Calculated properties

Crystal	Case	Method	Remark	Lattice thermal conductivity at 300 K (free paths limited by boundaries to 20 nm) [W/(m K)]	Lattice thermal conductivity at 300 K (free paths limited by boundaries to 100 nm) [W/(m K)]	Lattice thermal conductivity at 300 K (free paths limited by boundaries to 1000 nm) [W/(m K)]
β-SiC	Sc on the C site, charge +3, Sc relaxed off the site, like an interstitial beside a vacancy, no free-carrier scattering, 1e20 defects/cm³	PBEsol (partly with r2SCAN force constants) + T-matrix and Boltzmann transport	the same calculation in r2SCAN missed its lab check on dopants that give free carriers; the defect's scattering is probably a little low; from a small supercell, whose images affect the defect strongly	25.5	49.2	73.9